antiperovskite InNNi3 / DFT (r2SCAN) / temperature coefficient of resistance (TCR) at room temperature: 0.37 % per K / ρ(77 K): 3.9 uOhm cm / electrical resistivity ρ at room temperature of a 8 nm wire oriented along the most favourable of the three axes: 44 uOhm cm / electronic mean free path λ at room temperature weighted by contribution to the current: 11 nm / Drude scattering time τ at room temperature: 21 fs / electronic thermal conductivity LσT at room temperature (Wiedemann–Franz): 29 W m⁻¹ K⁻¹
hexagonal AsNb (No. 187) / DFT (r2SCAN) / temperature coefficient of resistance (TCR) at room temperature: 0.39 % per K / ρ(77 K): 2.9 uOhm cm / electronic mean free path λ at room temperature weighted by contribution to the current: 22 nm / Drude scattering time τ at room temperature: 49 fs / electronic thermal conductivity LσT at room temperature (Wiedemann–Franz): 28 W m⁻¹ K⁻¹ / ħω_p: 2.0 eV